When Au on Ga's site in InGaZnO4 (P2/m) (with its cations ordered, net spin 0 μB at charge 0 and 1 μB at charge -1) is calculated with HSE06 + one-dimensional multiphonon theory (remark: such values missed their lab check badly, and real capture can be far faster), the direct nonradiative multiphonon electron capture cross section at room temperature, initial charge state 0 is 3.8e-17 cm², the direct nonradiative multiphonon electron capture cross section at T = 150 K, initial charge state 0 is 2.1e-18 cm², the direct nonradiative multiphonon electron capture cross section at T = 450 K, initial charge state 0 is 1.1e-16 cm², the electron capture coefficient Cn at room temperature by direct multiphonon capture, initial charge state 0 is 8.8e-10 cm³/s and the Ea of the electron capture cross section around 300 K, defect initially in charge state 0 is 0.08 eV.